Cs2HfO3 [Cmcm, #63] was studied in r2SCAN+D3(BJ), where its energy relative to the P21/c structure equals -116.2 meV/atom.
PtSe2 [Pa-3, #205] was studied in PET-OMAD-S (machine-learned potential) (remark: doubtful: it includes the strain energy of another functional's geometry), where its energy relative to the P21/c structure equals 57.49 meV/atom.
Within r2SCAN+D3(BJ), Cl [C2/m] is found to have an energy relative to the P21/c structure of 5.01 meV/atom.